## SrLaMnNbO6 (Pc), (111) surface
r²SCAN results
surface energy σ: 1.17 J/m^2

## (201)-oriented orthorhombic CaCo2Si3 surface (Cmcm), non-spin-polarized
r²SCAN results
surface energy σ: 1.53 J/m^2